DFT results

MnTiSe4 [P2/m] / r2SCAN+rVV10 / bulk modulus: 34 GPa
WAl [P4/nmm], (001) surface / r2SCAN / adsorption energy of H2O by r2SCAN: -0.59 eV / adsorption energy of NH3 by r2SCAN: -0.86 eV / adsorption energy of H2O less that of NH3 by r2SCAN: 0.269 eV